Computed values

According to PBEsol, the (21-30)-plane 180° domain wall of wz-CuBr (kinked IDB*, kink spacing 2½ cells, migrating by kink motion, -3% biaxial strain perpendicular to the polar axis) (remark: not checked against measurements; the cell's two walls may interact; sensitive to the k-mesh; the functionals may have ended in unlike forms of the wall; a lower form on the path isn't counted) has a DW energy of -216.6 mJ/m².